[r²SCAN] monoclinic MgZn2Cd3Se3Te3 [Cm]: effective mass of electrons = 0.13 m_0